crystal; case; method; Wiberg index of the scissile B–N bond to the leaving group; IAO atomic charge at the B centre [e]; intrinsic atomic orbital (IAO) charge of the departing nitrogen [e]; Wiberg bond index of the newly formed B–O bond
second intermediate in the aqueous cleavage of the B-N bond of B(NH2)2-NHB(NH2)2 (a cluster model of boron nitride) by water (helped by H3PO4); "3 further explicit waters, etchant at 1 mol/L, associative path; at this point: adduct"; ωB97M-V/SMD//B3LYP-D4; 0.87; 0.79; -0.85; 0.89